Fe₆Pd (R-3) was studied in DFT-r2SCAN, where its magnetic moment per atom equals 2.44 μB per atom.

Within DFT-r2SCAN, lithium nitridoferrate(III) (Li₃FeN₂) (Ibam) is found to have a magnetic moment per atom of 0.00 μB per atom.

LaSbTe3 (Pnma) was studied in r²SCAN+rVV10, where its magnetic moment per atom equals 0.00 μB per atom.

Ni₂Al₃ (I4/mmm) was studied in DFT-r2SCAN, where its magnetic moment per atom equals 0.00 μB per atom.

Within DFT-r2SCAN, In2Sn3Si2 (P1) (remark: the magnetic order is undecided) is found to have a magnetic moment per atom of 0.01 μB per atom.

Within r²SCAN+rVV10, BiInNbTe₅ (P6₃mc) (remark: the magnetic order is undecided) is found to have a magnetic moment per atom of 0.12 μB per atom.

Within r²SCAN+rVV10, Bi₃GaTe₆ (P3m1) is found to have a magnetic moment per atom of 0.00 μB per atom.

indium manganite (MnInO₃) (R3m) was studied in DFT-r2SCAN (remark: the magnetic order is undecided), where its magnetic moment per atom equals 0.00 μB per atom.

Within r²SCAN+U, K₂Mg₃O₄ (Ibam) is found to have a magnetic moment per atom of 0.00 μB per atom.

Within DFT-r2SCAN, MgRu₅ (P312) is found to have a magnetic moment per atom of 0.00 μB per atom.

Ti6AlC4 (Cmcm) was studied in DFT-r2SCAN, where its magnetic moment per atom equals 0.00 μB per atom.

vanadium phosphorus trisulfide (VPS₃) (C2/m) was studied in r²SCAN+rVV10, where its magnetic moment per atom equals 0.00 μB per atom.

NiCoMnMo₄B₇N₇SeS₇Br₃Cl₃ (P-3) was studied in r²SCAN+rVV10, where its magnetic moment per atom equals 0.00 μB per atom.

Mg₄BeSi₅F₃₀ (R-3) was studied in DFT-r2SCAN, where its magnetic moment per atom equals 0.00 μB per atom.

Within DFT-r2SCAN, Ag₁₂Au₄Te₇Se (R3) is found to have a magnetic moment per atom of 0.00 μB per atom.

Within DFT-r2SCAN, Ni6SiB (Pmc21) is found to have a magnetic moment per atom of 0.00 μB per atom.

Within r²SCAN+rVV10, Ag₂TaSbO₆ (Fmmm) is found to have a magnetic moment per atom of 0.00 μB per atom.

Within DFT-r2SCAN, CaCdVO₃Te (P2₁) (remark: the magnetic order is undecided) is found to have a magnetic moment per atom of 0.14 μB per atom.

TiW4Si3 (I4/mcm) was studied in DFT-r2SCAN, where its magnetic moment per atom equals 0.00 μB per atom.

Mn₂InTiTe₅ (P2₁/m) was studied in r²SCAN+rVV10 (remark: the magnetic order is undecided), where its magnetic moment per atom equals 1.05 μB per atom.

KGa₂SbSe₂ (P-4m2) was studied in r²SCAN+rVV10, where its magnetic moment per atom equals 0.00 μB per atom.

BiCrBPTe₆ (P1) was studied in DFT-r2SCAN (remark: the magnetic order is undecided), where its magnetic moment per atom equals 0.30 μB per atom.

Within r²SCAN+D4, tellurium (Te) (R-3m) is found to have a magnetic moment per atom of 0.00 μB per atom.

Within DFT-r2SCAN, La₅Fe₂Ga (I4/mcm) is found to have a magnetic moment per atom of 0.00 μB per atom.

Within DFT-r2SCAN, Mo₂Fe₂IrPt₂ (I4/mmm) (remark: the magnetic order is undecided) is found to have a magnetic moment per atom of 0.95 μB per atom.

Within DFT-r2SCAN, CaCO3 (P21/c) is found to have a magnetic moment per atom of 0.00 μB per atom.

CrMo₂BO₆ (Pnma) was studied in r²SCAN+U, where its magnetic moment per atom equals 0.00 μB per atom.

Within r²SCAN+U, BaPbCr₂O₅ (P2₁/m) is found to have a magnetic moment per atom of 0.00 μB per atom.

Within DFT-r2SCAN, Fe3Ni13 (P-6m2) is found to have a magnetic moment per atom of 1.15 μB per atom.

MnInAl₂ (P4/nmm) was studied in DFT-r2SCAN (remark: the magnetic order is undecided), where its magnetic moment per atom equals 0.08 μB per atom.

Within DFT-HSE06, MnGeO4 (I41md) is found to have a magnetic moment per atom of 0.00 μB per atom.

Within r²SCAN+rVV10, BiGaO₃ (Cm) is found to have a magnetic moment per atom of 0.00 μB per atom.